Calculated properties

At the optB88-vdW//rev-vdW-DF2 level, H transfer from adsorbed cyclo[CH2CH2CH2CH2CH2] to the Si-terminated IrSi(011) surface (indexed with b < a < c) to form adsorbed cyclo[CH2CH2CH2CH2CH] (remark: the same calculation in rev-vdW-DF2 missed its lab check) shows an activation energy from the adsorbed reactant of 1.09 eV and a transition-state energy relative to the gas-phase reactant of 0.51 eV.
According to HSE06 on r2SCAN geometries, an In atom (neighbours O at 2.06, 2.11, 2.20, 2.23 and 2.43 Å; nearest metal Ga at 3.08 Å; 2.0 Å from the defect) at an O vacancy (charge +1; the missing O was bonded to 2 In and 1 Ga; nearest metals In at 1.9 Å, In at 2.0 Å, Ga at 2.3 Å, Ga at 3.6 Å and Ga at 3.6 Å) in amorphous oxide of In and Ga in the atomic ratio 1:1 (remark: not checked against measurements; a learned potential made the glass; this method's Ga and In couplings were 30 to 70% too small in two measured radicals; the isotropic part lacks core polarization; this form is never the stable one in HSE06) has an isotropic hyperfine parameter a for In-115 of 985 MHz, a smallest-magnitude principal value of the ¹¹⁵In hyperfine tensor of 945 MHz, a ¹¹⁵In hyperfine coupling tensor principal component (intermediate in magnitude) of 946 MHz and a strongest principal hyperfine coupling to the indium-115 nucleus of 1064 MHz.
At the r2SCAN+rVV10 level, P21/c Hf0.5Zr0.5O2 with 12.5% of the cations replaced by Ga, charge-balanced by O vacancies at 3.12% site concentration (in-plane lattice fixed to the polar phase's (001) plane at -2% biaxial strain, most stable orientation of this phase, one Hf14Zr14Ga4O62 special quasirandom structure) (remark: not checked against measurements) shows a theoretical band gap (counting any defect levels) of 4.23 eV.
According to HSE06 on r2SCAN geometries, an O atom (bonded to 1 In and 2 Zn; 3.50 Å from the defect) at an O vacancy (charge +2; the missing O was bonded to 2 In and 1 Zn; nearest metals Zn at 2.0 Å, In at 2.1 Å, In at 2.3 Å, Zn at 2.7 Å and Zn at 3.1 Å) in amorphous InGaZnO4 (remark: such values missed their lab check; a learned potential made the glass) has a C_Q(¹⁷O) of 4.57 MHz.
At the r2SCAN with HSE06 band edges + a polaron self-interaction correction level, Sr on Y's site in cubic Y2O3 (Ia-3) (on the 8a site with 6 O neighbours at a mean 2.28 Å) (remark: this method missed its lab check on levels) shows a no-phonon line energy for electron trapping by the defect in charge state 0 of 4.62 eV, a relaxation energy for electron capture in charge state 0 of 1.03 eV, an average phonon energy for electron capture in charge state 0 of 49 meV, a lower bound on the electron–phonon coupling strength (Huang–Rhys S) for electron capture at defect charge 0 of 21.0, a classical electron capture barrier ΔEb (initial charge 0) of 3.14 eV and a PL band width W(300 K) for electron capture by the 0 state of 0.62 eV.
According to r2SCAN+rVV10, Ca-Si co-doped wurtzite AlN with 16.7% Ca and 16.7% Si on the cation sites ((0001) thin film under +3% biaxial strain, one quasirandom Al32Ca8Si8N48 supercell) (remark: this method missed its lab check) has an ε∞ perpendicular to c of 4.58 and an ε∞,∥ of 4.62.
According to r2SCAN ΔSCF on HSE06 geometries, the mean line of the regular Si atoms inside the amorphous SiO2 in a stack of SiO2 on relaxed Si0.5Ge0.5(001) (remark: one small model of the interface; the alloy is an ordered stand-in; the frozen core made Si's shifts 12% too large in test molecules; includes this model's interface dipole) has a silicon 2p binding energy minus its average over the interior of the Si0.5Ge0.5 of 4.26 eV.
According to PBEsol, Ca-Sn co-doped wurtzite GaN with 16.7% Ca and 16.7% Sn on the cation sites (stress-free, Ga32Ca8Sn8N48 SQS supercell, one configuration, monodomain) (remark: not checked against measurements; the gap is narrow, which makes responses unsure) has a stiffness matrix element C11 of 242 GPa, a stiffness matrix element C12 of 110 GPa, a stiffness matrix element C13 of 94 GPa, a stiffness matrix element C33 of 241 GPa and a stiffness matrix element C44 of 63 GPa.
According to PBEsol, TaSiAs (P4/nmm) (r²SCAN geometry) has a resistivity–mean free path product for transport along a, constant-λ approximation of 33.4 ×10⁻¹⁶ Ω m², a product of bulk resistivity and electron mean free path for current along c, with constant mean free path of 26.5 ×10⁻¹⁶ Ω m² and a ρ×λ figure of merit (constant mean free path, from the isotropic average of the conductivity tensor) of 30.8 ×10⁻¹⁶ Ω m².
At the DD-PBE0 on HSE06 geometries level, Zn on In's site in bixbyite In2O3 (Ia-3) (charge 0, spin 1/2, on the In site with 6 O at a mean 2.19 Å, about C2 symmetry, nucleus: In with 6 O at 2.12 to 2.24 Å, 4.93 Å from the atom with the most spin, mean of 2 alike) (remark: a lower, rearranged state exists) shows a quadrupolar coupling constant CQ of ¹¹⁵In of -121 MHz and a ∫(ρ↑ − ρ↓) dV over the atom's Voronoi cell of 0.000 electrons.
At the rev-vdW-DF2//r2SCAN+rVV10 level, Al(acac)3 on hydroxylated α-Al2O3(0001) (15.3 bridging OH/nm²) (undissociated, 0.73 molecules/nm²) (remark: not checked against measurements) shows an energy of adsorption, negative when adsorption is favorable of -0.83 eV.
According to DD-PBE0 on r2SCAN+rVV10 geometries, rutile TiO2 with 1 Hf for Ti in 8 formula units ((101) film clamped to the lattice of SnO2, space group P1) (remark: not checked against measurements; for one orientation of the dopants) has a theoretical band gap of 3.48 eV.